Simulation summary

formula & symmetry & case & functional & work function [eV] \\
\hline
MgSi10C10 & R3m & (11-20) surface & r²SCAN & 5.15 \\
Ta4O & I4/mmm & (114) surface & GGA-PBEsol & 3.86 \\
AlB2-type CaSi2 & P6/mmm & (11-22) surface & r²SCAN & 3.74 \\
Ni4BeSi & C2/m & (111) surface, no spin & r²SCAN & 4.90 \\
(01-12)-oriented rhombohedral Re2B3 surface & R-3m, rhombohedral & - & r2SCAN+rVV10 & 5.46 \\
(211)-oriented cubic ScZn3 surface & Pm-3m, cubic & - & r²SCAN & 3.49 \\
(10-10)-oriented trigonal Nb19Ge5 surface & P-3, trigonal & - & r²SCAN & 3.88 \\
Ni3Si2 & P21/m & (102) surface, no spin & r²SCAN & 4.57 \\
(110)-oriented tetragonal SrCu4Sn2 surface & I4/mcm, tetragonal & - & r²SCAN & 2.57 \\
(001)-oriented tetragonal CsIn2Sb2 surface & I4/mmm, tetragonal & - & r2SCAN+rVV10 & 1.85 \\
(310)-oriented monoclinic Zr8Tc surface & C2/m, monoclinic & - & r²SCAN & 3.94 \\
YZnAl & P63/mmc & (11-28) surface & r²SCAN & 3.63 \\
La2NiIr3 & R-3m & (20-25) surface, no spin & r²SCAN & 3.19 \\
(110)-oriented cubic Zr3Ag surface & Pm-3m, cubic & - & r2SCAN+rVV10 & 3.77 \\
hexagonal scandium monosulfide (ScS) & P6_3/mmc, hexagonal & (20-21)-oriented surface & r²SCAN & 3.61 \\
L12 AgAu3 & Pm-3m & (211) surface & r²SCAN & 4.86 \\